formula; space group; system; theory; d(Hf–O) for the 3 closest O atoms [Å]; Hf–O bond-stretching stiffness for each of the 3 O atoms closest to Hf [eV/Å²]; Hf–O distance (4th nearest O atom) [Å]; bond-stretching force constant k between Hf and its 4th closest O atom [eV/Å²]; Hf–O distance (5th nearest O atom) [Å]; bond-stretching force constant k between Hf and its 5th closest O atom [eV/Å²]
ZnInGaO4 (indium gallium zinc oxide); R3m, #160; Zn-site Hf, ordered host, defect in charge state +2; r²SCAN; 1.97; 16.1; 1.98; 14.4; 2.31; 1.0